First-principles data

When Sn3Se2O4 in C2 is calculated with GGA-PBE, the mean first-shell distance at the Sn site is 1.972 Å.
When SrSnTi2O6 (strontium tin titanium oxide) in Amm2 is calculated with r2SCAN meta-GGA (remark: doubtful), the mean first-shell distance at the Sn site is 2.145 Å.
When PdNi3Sn4 intermetallic in Pm is calculated with GGA-PBEsol, the mean first-shell distance at the Sn site is 2.703 Å.
We ran r2SCAN meta-GGA on Sn2SiC in Cm and found that its mean first-shell distance at the Sn site is 2.810 Å.
We ran GGA-PBE on Sn5Si3C4 in Pm and found that its mean first-shell distance at the Sn site is 2.304 Å.
We ran r2SCAN meta-GGA on SnTiO3 (tin titanium oxide) in Amm2 (lattice fixed to that of GeTiO3) (remark: doubtful) and found that its mean first-shell distance at the Sn site is 2.195 Å.
We ran GGA-PBEsol on Pb3ZrSn2O9 (lead zirconium tin oxide) in P4mm (remark: doubtful: the result may have an error that comes from the set-up or the analysis) and found that its mean first-shell distance at the Sn site is 2.043 Å.
When Sn4STe3 in Pm is calculated with GGA-PBEsol, the mean first-shell distance at the Sn site is 3.080 Å.
We ran GGA-PBE on Sn3C2Ge in Pm (remark: doubtful: the result may have an error that comes from the set-up or the analysis) and found that its mean first-shell distance at the Sn site is 2.298 Å.
We ran r2SCAN meta-GGA on Sn4SSeTe2 in Pm and found that its mean first-shell distance at the Sn site is 3.109 Å.
We ran GGA-PBEsol on HfSnO4 in Cm and found that its mean first-shell distance at the Sn site is 2.064 Å.
When Pt4Zn3Sn3 intermetallic in P2/m is calculated with GGA-PBE, the mean first-shell distance at the Sn site is 2.952 Å.
When Sn2CGe in Cm is calculated with GGA-PBE, the mean first-shell distance at the Sn site is 2.281 Å.
We ran GGA-PBEsol on CoNi3Sn4 in P2/m and found that its mean first-shell distance at the Sn site is 2.694 Å.
We ran rev-vdW-DF2 on Sn4S2SeTe in Pm and found that its mean first-shell distance at the Sn site is 2.727 Å.